crystal & symmetry & method & result \\
\hline
tetragonal As4BeSi2Zn & I-4, #82 & r²SCAN & mean Bader effective charge QB of Be 1.57 e; mean Bader effective charge QB of Zn 0.56 e; mean Bader effective charge QB of Si 1.32 e; mean Bader effective charge QB of As -1.20 e \\
tetragonal N11Si6Sm3 & P4bm, #100 & r²SCAN & mean Bader effective charge QB of Sm 2.05 e; mean Bader effective charge QB of Si 3.19 e; mean Bader effective charge QB of N -2.30 e \\
hexagonal AsNiSr & P63/mmc, #194 & r²SCAN & mean Bader effective charge QB of Sr 1.39 e; mean Bader effective charge QB of Ni -0.30 e; mean Bader effective charge QB of As -1.09 e \\
Sc4Pd2PtAu & R-3m & r²SCAN & mean Bader effective charge QB of Sc 1.64 e; mean Bader effective charge QB of Pd -1.40 e; mean Bader effective charge QB of Pt -2.04 e; mean Bader effective charge QB of Au -1.73 e \\
monoclinic Br6CsSnTi & C2, #5 & r2SCAN+U+rVV10 & mean Bader effective charge QB of Cs 0.87 e; mean Bader effective charge QB of Ti 1.81 e; mean Bader effective charge QB of Sn 1.20 e; mean Bader effective charge QB of Br -0.65 e \\
ScInSn2 & P4/mmm & r²SCAN & mean Bader effective charge QB of Sc 1.43 e; mean Bader effective charge QB of In -0.24 e; mean Bader effective charge QB of Sn -0.60 e \\
RhPt5Cu2 & Pbam & r²SCAN & mean Bader effective charge QB of Rh 0.12 e; mean Bader effective charge QB of Pt -0.22 e; mean Bader effective charge QB of Cu 0.48 e \\
rhombohedral InMg16Sr2 & R3m, #160 & r²SCAN & mean Bader effective charge QB of Sr 1.28 e; mean Bader effective charge QB of In -2.13 e \\
rhombohedral Au7Ge2K4 & R-3m, #166 & r²SCAN & mean Bader effective charge QB of K 0.80 e; mean Bader effective charge QB of Au -0.53 e; mean Bader effective charge QB of Ge 0.26 e \\
tetragonal CrMoO6Sn & P42nm, #102 & r2SCAN+U & mean Bader effective charge QB of Cr 1.94 e; mean Bader effective charge QB of Sn 2.61 e; mean Bader effective charge QB of Mo 2.70 e; mean Bader effective charge QB of O -1.21 e \\
orthorhombic Au6Sb2Sn & Fdd2, #43 & r²SCAN & mean Bader effective charge QB of Au -0.33 e; mean Bader effective charge QB of Sn 0.83 e; mean Bader effective charge QB of Sb 0.58 e \\
Sc2Co17C2 & C2/m & r²SCAN & mean Bader effective charge QB of Sc 1.69 e; mean Bader effective charge QB of Co -0.05 e; mean Bader effective charge QB of C -1.30 e \\
monoclinic Br8Fe2V & C2/m, #12 & r2SCAN+U+rVV10 & mean Bader effective charge QB of Fe 1.38 e; mean Bader effective charge QB of V 1.42 e; mean Bader effective charge QB of Br -0.52 e \\
C12H12NaO12Y & C2221 & r2SCAN+rVV10 & mean Bader effective charge QB of Na 0.91 e; mean Bader effective charge QB of Y 2.33 e; mean Bader effective charge QB of H 0.36 e; mean Bader effective charge QB of C 0.64 e; mean Bader effective charge QB of O -1.27 e \\
monoclinic BeCsTe3V & P21/m, #11 & r2SCAN+rVV10 & mean Bader effective charge QB of Cs 0.77 e; mean Bader effective charge QB of Be 1.55 e; mean Bader effective charge QB of V 1.18 e; mean Bader effective charge QB of Te -1.17 e \\
LaTaS4 & I41/amd & r2SCAN+rVV10 & mean Bader effective charge QB of La 1.98 e; mean Bader effective charge QB of Ta 2.11 e; mean Bader effective charge QB of S -1.02 e \\
ZrRh6Ge3P & P-6m2 & r²SCAN & mean Bader effective charge QB of Zr 1.77 e; mean Bader effective charge QB of Rh -0.40 e; mean Bader effective charge QB of Ge 0.23 e; mean Bader effective charge QB of P -0.06 e \\
orthorhombic AlF8Mg2Na & Cmmm, #65 & r²SCAN & mean Bader effective charge QB of Na 0.90 e; mean Bader effective charge QB of Mg 1.80 e; mean Bader effective charge QB of Al 2.64 e; mean Bader effective charge QB of F -0.89 e \\
cubic CuS8Zr4 & F-43m, #216 & r²SCAN & mean Bader effective charge QB of Cu 0.63 e; mean Bader effective charge QB of Zr 2.13 e; mean Bader effective charge QB of S -1.14 e \\
CaIr2Al2 & P4/mbm & r²SCAN & mean Bader effective charge QB of Ca 1.30 e; mean Bader effective charge QB of Ir -2.63 e; mean Bader effective charge QB of Al 1.98 e \\
orthorhombic rubidium tetrafluoroberyllate & Pnma, #62 & r²SCAN & mean Bader effective charge QB of Rb 0.91 e; mean Bader effective charge QB of Be 1.78 e; mean Bader effective charge QB of F -0.90 e \\
monoclinic Cr2Rb3S6Sc & C2/m, #12 & r²SCAN & mean Bader effective charge QB of Rb 0.79 e; mean Bader effective charge QB of Sc 1.89 e; mean Bader effective charge QB of Cr 1.44 e; mean Bader effective charge QB of S -1.19 e \\
monoclinic Ho2LaNa3Te6 & C2/m, #12 & r2SCAN+rVV10 & mean Bader effective charge QB of Na 0.86 e; mean Bader effective charge QB of La 1.74 e; mean Bader effective charge QB of Ho 1.80 e; mean Bader effective charge QB of Te -1.32 e \\
monoclinic Ba2GeSe2Te2 & P21/m, #11 & r2SCAN+rVV10 & mean Bader effective charge QB of Ba 1.46 e; mean Bader effective charge QB of Ge 0.72 e; mean Bader effective charge QB of Te -0.83 e; mean Bader effective charge QB of Se -0.98 e \\